Calculated properties

formula & case & method & remark & result \\
\hline
low-cristobalite SiO2(101) carrying 4.9 single (Q³) SiOH groups per 100 Å² & reaction Ga-O-H* + SiCl4 → Ga-O-SiCl3* + HCl (next cycle's ligand exchange; following O-H* + GaMe3 → O-GaMe2* + CH4 and then O-GaMe2* + H2O → O-GaMe(OH)* + CH4 and then O-GaMe(OH)* + H2O → O-Ga(OH)2* + CH4; the grafted Ga is bonded to one O and one OH of the surface), slab area 1.63 nm² per cell & HSE06-D3(BJ)//r2SCAN+rVV10 & the saddle covers only part of the step; the starting surface has a lower form & calculated gap of the thin slab with its surface states (at the transition state) 6.46 eV \\
Si(111) surface with each topmost Si atom bonded to one H atom & etch step (*Si)3SiH + Br(g) → (*Si)3Si• + HBr(g) (Br• taking H), supercell cross-section 1.15 nm² & HSE06-D3(BJ)//r2SCAN+rVV10 & its k-points omit Γ, so the gap may be too wide; the saddle may be that of another motion & calculated gap of the thin slab with its surface states (at the transition state) 1.16 eV \\
amorphous Si3N4 with 4.3 F and 4.3 NH per nm² & etch step H(g) → H (on the site's neighbour N), with none of the surface's bonds parted (the first reaction of H• near the Si-N back bond (to *NH) of (*N)2(*NH)SiF), near the site: one N that starts bonded to H at 1.01, Si at 1.69 and Si at 1.71 Å, 1.16 nm² cell & HSE06-D3(BJ)//r2SCAN+rVV10 & one patch of a glass that a learned potential made; one site of one small amorphous model; the surface is metastable, as it has a lower form & calculated gap of the thin slab with its surface states (before the step) 4.96 eV; highest occupied level of the slab (before the step, relative to vacuum) -6.93 eV; lowest unoccupied level of the slab (before the step, relative to vacuum) -1.96 eV; calculated gap of the thin slab with its surface states (at the transition state) 1.40 eV \\
hydroxylated α-Al2O3(0001) with 5.1 terminal and 5.1 bridging OH per nm² & etch step *Al + *OH + HCl(g) → *Al-Cl + H2O(g) (HCl turning OH into H2O), supercell cross-section 1.37 nm² & HSE06-D3(BJ)//r2SCAN+rVV10 & the saddle covers only a later part of the step & calculated gap of the thin slab with its surface states (at the transition state) 6.29 eV \\
bare Ge(111), with adatoms and rest atoms (2×2) & etch step CH3Cl(g) → CH3 (on 1 Ge) + Cl (on 1 Ge) (CH3Cl breaking its C-Cl bond), supercell cross-section 1.66 nm² & HSE06-D3(BJ)//r2SCAN+rVV10 & its k-points omit Γ, so the gap may be too wide & calculated gap of the thin slab with its surface states (before the step) 0.86 eV; highest occupied level of the slab (before the step, relative to vacuum) -4.87 eV; lowest unoccupied level of the slab (before the step, relative to vacuum) -4.01 eV; calculated gap of the thin slab with its surface states (at the transition state) 0.84 eV; calculated gap of the thin slab with its surface states (with the products adsorbed) 0.80 eV \\